Calculated properties

TASK predicts that interstitial H near the Si(001)/Si3N4 interface (0.5 Å into the Si from interface 1, bonded to 1 N at charge +1, bonded to 2 Si at charge -1) (remark: one site in one model; one charge is only metastable; the H stays a proton, with its electrons on the stack's own atoms; the same calculation in HSE06 missed its lab check) has a transition level above valence band of Si (+1/0) of 1.38 eV.

DFT-r2SCAN gives a regular Si-Si bond near the interface of SiO2 on Si(001) (model 3) (1.6 Å into the Si from interface 1) (remark: one site in one model; one charge is only metastable; the same calculation in HSE06 missed its lab check) a transition level above valence band of Si (+1/0) of -1.22 eV.

HISS predicts that HfO2/Si(001) interface with a nearby oxygen vacancy (5.2 Å inside the a-HfO2 layer, measured from interface 2 at the lower Si (001) face, site with 3 Hf neighbours) (remark: one site in one model; one charge is only metastable; the glass itself may hold the carrier; the defect moves or rebonds away from this site; a nearby site is lower; a lower structure may be missing; the same calculation in HSE06 missed its lab check) has a transition level above valence band of Si (+2/0) of 2.05 eV.

TASK predicts that an N vacancy near the interface of Si4O5N2 on Si(001) (2.1 Å into the amorphous Si4O5N2 from interface 1, at a site bonded to 3 Si) (remark: one site in one model; the defect moves or rebonds away from this site; includes a wider rearrangement of the stack; not converged with the cell's size; the same calculation in HSE06 missed its lab check) has a transition level above valence band of Si (0/-1) of 0.71 eV.

HISS gives interstitial hydrogen near the interfaces of a HfO2/SiO2 bilayer dielectric on Si(110) (1.7 Å into the amorphous SiO2 from interface 4, the lower (110) face of Si against SiO2, bonded to 1 O at charge +1, bonded to 2 Hf at charge -1) (remark: one site in one model; one charge is only metastable; the H stays a proton, with its electrons on the stack's own atoms; a charge may be bound only by the small cell; the same calculation in HSE06 missed its lab check) a transition level above valence band of Si (+1/0) of 1.74 eV.

HISS gives N on Si's site with added H near the interface of Al2O3 on Si(001) (3.5 Å into the Si from interface 1, the upper (001) face of Si against Al2O3) (remark: one site in one model; one charge is only metastable; the passivant doesn't stay bonded at the defect; the same calculation in HSE06 missed its lab check) a transition level above valence band of Si (+1/0) of -0.22 eV, a transition level above valence band of Si (0/-1) of 1.89 eV and a transition level above valence band of Si (0/-2) of 1.67 eV.

DFT-HSE06 predicts that an O vacancy near the interface of Hf0.5Zr0.5O2 on SiO2 on Si(001) (4.7 Å into the amorphous Hf0.5Zr0.5O2 from interface 3, the second interface of SiO2 with Hf0.5Zr0.5O2, at a site bonded to 2 Hf + 1 Zr) (remark: one site in one model; a metastable level; the glass itself may hold the carrier; includes a wider rearrangement of the stack; not converged with the cell's size; this method missed its lab check) has a transition level above valence band of Si (+1/0) of 0.63 eV, a transition level below conduction band of Si (+1/0) of 0.50 eV, a transition level above valence band of amorphous Hf0.5Zr0.5O2 (+1/0) of 3.85 eV, a transition level below conduction band of amorphous Hf0.5Zr0.5O2 (+1/0) of 1.46 eV, a transition level above valence band of amorphous SiO2 (+1/0) of 4.49 eV and a transition level below conduction band of amorphous SiO2 (+1/0) of 2.99 eV.

TASK gives a Si dangling bond (backed by three Si) near the interface of ZrO2/SiO2 on Si(001) (0.7 Å into the Si from interface 4, the lower (001) face of Si against SiO2) (remark: one site in one model; one charge is only metastable; the same calculation in HSE06 failed its lab check) a transition level above valence band of Si (+1/0) of -0.30 eV.